Calculated properties

1. wurtzite AlN, Fe$_{Al}$ center, charge 0, spin 5/2, about C3v symmetry, nucleus: Al with 4 N at 1.89 to 1.90 Å, 4.97 Å from the atom with the most spin: DD-PBE0 on HSE06 geometries ²⁷Al quadrupolar coupling constant 1.90 MHz, spin density integrated over the atom's Voronoi cell 0.001 electrons